DFT results

Formula  Symmetry  System  Theory  Average volume per atom [Å^3/atom]
TiGeO4  Cmmm, No. 65  +0.75% uniaxial deformation along [001]  rigid-ion Morse (force field)  10.0